the reaction NH3* → NH2* + H* on Ru(0001) precovered with 1.9 chd per nm² (1.59 nm² cell, chd: 1,3-cyclohexadiene) was studied in RPBE//rev-vdW-DF2, where its energy barrier for the surface reaction from the adsorbed initial state equals 1.24 eV and its reverse reaction barrier with respect to separately adsorbed products equals 1.48 eV. Within optB88-vdW//rev-vdW-DF2, SiClN(C(CH3)(NCH(CH3)2))(CH(CH3)2)* → iPr-amd* + SiCl* on the Si-terminated CoSi2(111) surface (iPr-amd: N,N'-diisopropylacetamidinate) (remark: the same calculation in rev-vdW-DF2 missed its lab check) is found to have an energy barrier for the surface reaction from the adsorbed initial state of 1.27 eV. the bond scission of adsorbed CH3NCH2 that gives CH3NCH* and H* on copper (111) was studied in RPBE//rev-vdW-DF2, where its energy barrier for the surface reaction from the adsorbed initial state equals 1.25 eV and its apparent activation barrier, referenced to the gas-phase reactant equals 1.22 eV. the reaction CH3NCH* → CH3N* + CH* on Si/Ti-terminated C54-TiSi2(131) (axes a < b < c) was studied in RPBE//rev-vdW-DF2 (remark: the surface itself rearranges), where its energy barrier for the surface reaction from the adsorbed initial state equals 1.28 eV. the surface reaction C2H4(ads) → 2 CH2(ads) on the Si-terminated (210) face of TiSi (lattice parameters b < c < a) was studied in optB88-vdW//rev-vdW-DF2 (remark: the same calculation in rev-vdW-DF2 missed its lab check), where its energy barrier for the surface reaction from the adsorbed initial state equals 1.14 eV and its apparent activation barrier, referenced to the gas-phase reactant equals 0.42 eV. Within rev-vdW-DF2, the splitting of Ti(C2H4)Cl3* into TiCl3* and C2H4* on the Al3Ti(110) surface with aluminum as the outermost layer (remark: this method missed its lab check) is found to have an energy barrier for the surface reaction from the adsorbed initial state of 0.59 eV. the bond scission of adsorbed CCHCHCO that gives CCHCHC* and O* on rhodium (111) was studied in r2SCAN+rVV10//rev-vdW-DF2 (remark: the same calculation in rev-vdW-DF2 missed its lab check; the slab's lower magnetic state isn't used), where its energy barrier for the surface reaction from the adsorbed initial state equals 1.87 eV. bond scission in MoCl5* yielding MoCl4* + Cl* on hexagonal MoSi2(10-11) terminated by Si atoms was studied in RPBE//rev-vdW-DF2 (remark: the surface itself rearranges; it probably has a faster way to split), where its energy barrier for the surface reaction from the adsorbed initial state equals 0.22 eV and its apparent activation barrier, referenced to the gas-phase reactant equals -0.92 eV. Within optB88-vdW//rev-vdW-DF2, the bond scission of adsorbed SiH2Cl2 that gives SiH2Cl* and Cl* on molybdenum (321) (remark: the same calculation in rev-vdW-DF2 missed its lab check; it probably has a faster way to split; the saddle is mainly another motion than the bond's breaking; further bonds break past the saddle) is found to have an energy barrier for the surface reaction from the adsorbed initial state of 0.10 eV and an apparent activation barrier, referenced to the gas-phase reactant of -0.77 eV. Within optB88-vdW//rev-vdW-DF2, the Cl-elimination step SiCl3OCH(CH2N(CH3)2)(CH3)(ad) → SiCl2OCH(CH2N(CH3)2)(CH3)(ad) + Cl(ad) on the Ni termination of δ-Ni2Si(100) (axis convention b < a < c) (remark: the same calculation in rev-vdW-DF2 missed its lab check; it probably has a faster way to split; DFT didn't follow the whole path) is found to have an energy barrier for the surface reaction from the adsorbed initial state of 0.35 eV and an apparent activation barrier, referenced to the gas-phase reactant of -1.53 eV. the reaction CH3OH* → CH3* + OH* on Al/Ni-terminated NiAl(110) was studied in RPBE//rev-vdW-DF2 (remark: a structure isn't fully relaxed), where its energy barrier for the surface reaction from the adsorbed initial state equals 1.39 eV and its apparent activation barrier, referenced to the gas-phase reactant equals 1.19 eV. Within r2SCAN+rVV10//rev-vdW-DF2, dissociation of adsorbed cyclo[CH2CH2CH2CH2CH2CH2] into cyclo[CH2CH2CH2CH2CH2CH]* and H* on Ir(211) (remark: the same calculation in rev-vdW-DF2 missed its lab check) is found to have an energy barrier for the surface reaction from the adsorbed initial state of 0.25 eV and an apparent activation barrier, referenced to the gas-phase reactant of -0.80 eV. the reaction Mo(N(CH3)2)2* → Mo(CH3NCH2)(N(CH3)2)* + H* on Mo/N-terminated β-Mo2N(001) was studied in r2SCAN+rVV10//rev-vdW-DF2 (remark: the same calculation in rev-vdW-DF2 missed its lab check; the barrier may be too low, as DFT didn't follow the whole path), where its energy barrier for the surface reaction from the adsorbed initial state equals 0.70 eV. Within r2SCAN+rVV10//rev-vdW-DF2, the decomposition of SiHF3* into SiF3* and H* over Ni/Si-terminated NiSi(010) (lattice constants ordered b < a < c) (remark: the same calculation in rev-vdW-DF2 missed its lab check) is found to have an energy barrier for the surface reaction from the adsorbed initial state of 0.03 eV and an apparent activation barrier, referenced to the gas-phase reactant of -0.56 eV. the reaction SiF2CH3* → CH3* + SiF2* on Ru/Si-terminated CsCl-type RuSi(110) was studied in optB88-vdW//rev-vdW-DF2 (remark: the same calculation in rev-vdW-DF2 missed its lab check), where its energy barrier for the surface reaction from the adsorbed initial state equals 1.06 eV. Within rev-vdW-DF2, the reaction CH3NH* → CH3* + NH* on Si-terminated tetragonal WSi2(112) (remark: this method missed its lab check; the surface itself rearranges) is found to have an energy barrier for the surface reaction from the adsorbed initial state of 2.36 eV.